DFT-LDA gives Sc2MnZn in Cmmm (spins 120° spiral) a density of states within about 0.4 eV of the Fermi level of 1.297 states/eV per atom and a largest spin moment on one atom of 0.962 μB. DFT-LDA predicts that HfZrPt12In2 in I4/mmm (+4.5% biaxial strain in the (110) plane) has a density of states within about 0.4 eV of the Fermi level of 0.489 states/eV per atom. OFR2 predicts that Al3B4N6As in R3m has a density of states within about 0.4 eV of the Fermi level of 0.055 states/eV per atom. HSE06 hybrid DFT predicts that platinum(II,IV) oxide in Pm-3n (-1.5% uniaxial strain along [001]) (remark: doubtful) has a density of states within about 0.4 eV of the Fermi level of 0.295 states/eV per atom.